DFT results

The Ge_Al–Zr_Al center in α-Al2O3 in R-3c, No. 167 (charge -1, spin 1/2, about C3 symmetry, nucleus: Zr with 6 O at 2.01 to 2.18 Å, part of the defect, 2.68 Å from the atom with the most spin) was studied in DD-PBE0 on HSE06 geometries, where its CQ(⁹¹Zr) equals -10.7 MHz and its spin density integrated over the atom's Voronoi cell equals 0.188 electrons. Within r²SCAN, a Ga atom (bonded to 4 O; 2.43 Å from the defect) at an O vacancy (charge 0; the missing O was bonded to 3 Ga; nearest metals Ga at 1.4 Å, Ga at 1.7 Å, Ga at 2.4 Å, Ga at 3.5 Å and In at 3.6 Å) in a-InGaZnO (In:Ga:Zn = 1:4:1) (remark: not checked against measurements; a learned potential made the glass; with the core hole its sign may differ) is found to have an initial-state Ga 1s core-level shift (CLS) from the mean Ga binding energy in the defect-free film of 0.18 eV and an initial-state Ga 1s core-level binding energy shift relative to the same atom in the defect-free structure of 0.34 eV. rutile TiO2 with 1 Ti replaced by Zn and 2 O by F in a supercell of 16 formula units (lowest arrangement found, stress-free, space group C2/m, the ideal rutile cell's axes a ≤ b, single domain at 0 K and fixed strain) was studied in r2SCAN+rVV10 with PBEsol's Born charges and ε∞ (remark: this method missed its lab check; functionals disagree on whether it's polar; undoped rutile TiO2 comes out much too soft), where its εr along c between E = −1 and +1 MV/cm equals 232, its c-axis induced polarization at E = 1 MV/cm equals 20.45 μC cm⁻² and its stored energy density at 1 MV/cm along the c axis equals 7.85 J/cm³. An In atom (bonded to 5 O; to 6 O without the defect; 3.21 Å from the defect) at interstitial H (charge +1; as a hydroxyl; nearest metals Zn at 2.4 Å, Zn at 2.4 Å, Zn at 2.5 Å, In at 2.7 Å and Zn at 2.8 Å) in a-InGaZnO (In:Ga:Zn = 1:1:2) was studied in r²SCAN (remark: not checked against measurements; a learned potential made the glass; includes a lasting rearrangement of the glass; without the cell's charged background, about 0.2 eV higher per unit of positive charge; with the core hole its sign may differ), where its initial-state In 1s core-level shift (CLS) from the mean In binding energy in the defect-free film equals -0.32 eV and its initial-state In 1s core-level binding energy shift relative to the same atom in the defect-free structure equals -0.04 eV. Within optB88-vdW//rev-vdW-DF2, NiCl2* dissociation into NiCl* and Cl* on Si-terminated NiSi2(111) with 15.6 preadsorbed Ni atoms per nm² (1.15 nm² cell) (remark: the same calculation in rev-vdW-DF2 missed its lab check on clean surfaces' barriers) is found to have an activation energy (Ea) relative to the adsorbed reactant state of 0.40 eV, an Ea,rev (from separately adsorbed products) of 0.10 eV and an Ea,app (from the gas-phase reactant) of -3.11 eV. Within rev-vdW-DF2, an ordered monolayer of the sulfonic acid C6H6O3S (R-SO3H → RSO3* + H*, R = phenyl, H* on a surface anion) on unpassivated (010) face of β-Ga2O3 (remark: this kind of calculation missed its lab check) is found to have a grafting density σ with minimum energy per molecule (σ = 1.46, 2.91 or 4.37) of 1.46 molecules/nm². Within HSE06-D3(BJ)//r2SCAN+rVV10, the etch step (*N)2(*NH)Si(SH) + HF(g) → (*N)2SiF(SH) + *NH2 (HF breaking the Si-N back bond (to *NH)) on (0001) face of beta-Si3N4 carrying 6.0 NH2 and 6.0 NH groups per square nanometer (1.50 nm² cell) (remark: the path runs on past a lower adduct) is found to have a calculated electronic band gap of the product-adsorbed thin slab, with surface states included of 4.48 eV. Sc on C's site in C in Fd-3m (net spin 1 μB at charge 0 and 0 μB at charge -1) was studied in HSE (remark: the carrier changes its orbital on the way; such barriers missed their lab check, and real ones can be far lower), where its nonradiative hole capture barrier in the Marcus approximation, charge state -1 before capture equals 1.34 eV. Within r²SCAN, the Se_As–Si_As center in zinc-blende GaAs (charge 0) is found to have a Q_Ga (Bader, single atom at r = 1.5 Å from the defect centre) of 0.51 e, a mean QTAIM charge q(Ga) of 2 atoms 3.1 Å from the centre of the defect of 0.50 e, a mean QTAIM charge q(Ga) of 2 atoms 3.2 Å from the centre of the defect of 0.71 e, a mean QTAIM charge q(As) of 2 atoms 3.5 Å from the centre of the defect of -0.66 e, a Q_Ga (Bader, single atom at r = 4.2 Å from the defect centre) of 0.50 e and a Q_Ga (Bader, single atom at r = 4.3 Å from the defect centre) of 0.72 e. Within r2SCAN on r2SCAN+rVV10 geometries, the reaction Si-O + H2 → Si-H + H-O of one molecule with one Si-O bond in SiO2 (amorphous, densified) (lowest found in a search over such bonds) (remark: the same calculation in r2SCAN+rVV10 missed its lab check on reaction energies; the glass is a bond-switching model) is found to have an E(product) − E(empty glass) − E(free molecule) of 0.40 eV. a single Zn adatom at a close-packed step of Ag(100) was studied in r2SCAN+rVV10 (remark: this method missed its lab check on metal adatoms), where its ΔE_ads at the bottom of the step, from the free atom (negative for exothermic adsorption) equals -1.680 eV. Within r2SCAN+rVV10, Zr-for-B substitution in a suspended h-BN monolayer (remark: the electrons may not be bound; the conduction band edge is a weakly bound state; such values missed their lab check) is found to have a transition level ε(0/1−) measured down from the CBM of 0.37 eV.